Within r²SCAN, orthorhombic B2EuIr2 [Fddd, orthorhombic] is found to have a bulk modulus of 187 GPa. tetragonal CuEuP [I41md, tetragonal] was studied in r²SCAN, where its bulk modulus equals 82 GPa. Within r²SCAN, hexagonal BCSc [P-6m2, hexagonal] is found to have a bulk modulus of 232 GPa. Within r²SCAN+rVV10, MoHg2P2S2 [P3m1] is found to have a bulk modulus of 42 GPa. rhombohedral CeS2Y [R-3m, rhombohedral] was studied in GGA-PBE, where its bulk modulus equals 85 GPa. KBaBi [P63/mmc] was studied in r²SCAN+rVV10, where its bulk modulus equals 23 GPa. NaLaCl4 [P3] (no spin) was studied in r²SCAN+rVV10, where its bulk modulus equals 42 GPa. Within r²SCAN+rVV10, monoclinic LiO3V [P21/m, monoclinic] is found to have a bulk modulus of 60 GPa. Within r²SCAN, tetragonal AgTiZr [I4mm, tetragonal] is found to have a bulk modulus of 113 GPa. Within r²SCAN, tetragonal Ce3O8Zr [P4/mmm, tetragonal] is found to have a bulk modulus of 206 GPa. Within r²SCAN, cubic Cs2F6NaNb [Fm-3m, cubic] is found to have a bulk modulus of 41 GPa. 6R-CaSi2 was studied in r²SCAN, where its bulk modulus equals 67 GPa. Within r²SCAN+rVV10, monoclinic Nb2O6Sn [C2/c, monoclinic] is found to have a bulk modulus of 114 GPa. Within r²SCAN+U, MnCrF5 [C2/c] is found to have a bulk modulus of 87 GPa. rhombohedral Ba2BrP [R-3m, rhombohedral] was studied in r²SCAN, where its bulk modulus equals 29 GPa. tetragonal GdIr2Sb2Ta [I-42d, tetragonal] was studied in r²SCAN, where its bulk modulus equals 148 GPa.